1. HfNb$_3$Fe$_8$ (P3m1): DFT (r2SCAN) volume 13.9 A^3/atom
2. BiInO$_3$ (R$\bar{3}$): r2SCAN shifted to the HSE06 gap refractive index extrapolated to infinite wavelength 2.31, high-frequency dielectric constant 5.35, refractive index at 589 nm 2.42, long-wavelength birefringence 0.030, refractive-index anisotropy at 589 nm 0.019, Abbe number (ν$_d$) 15